Task: estimate the HSE06 result for Y on Sn's site in rutile SnO2 (P42/mnm) (charge +1, spin 1, about C2v symmetry, nucleus: Sn with 6 O at 2.06 to 2.07 Å, 3.7 Å from the atom with the most spin, mean of 2 alike) (remark: the isotropic part lacks core polarization).
Answer: smallest-magnitude principal value of the ¹¹⁹Sn hyperfine tensor 5.69 MHz, intermediate-magnitude principal value of the ¹¹⁹Sn hyperfine tensor 6.32 MHz and largest-magnitude principal value of the ¹¹⁹Sn hyperfine tensor 6.49 MHz